First-principles data

formula & space group & case & functional & distance between the Zn-As neighbours that the load stretches most (at 38.5% shear strain) [Å] & distance between the Zn-As neighbours that the load stretches most (at 42% shear strain) [Å] & distance between the Zn-As neighbours that the load stretches most (at 45.5% shear strain) [Å] \\
\hline
gallium(III) arsenide & No. 216 & ordered Zn-for-Ga substitution (1 per 8 Ga sites), neutral Ga$_7$ZnAs$_8$ supercell, space group F$\bar{4}$3m, (111)[11$\bar{2}$] shear, all other stress components relaxed & DFT-r2SCAN & 2.569 & 2.596 & 2.636 \\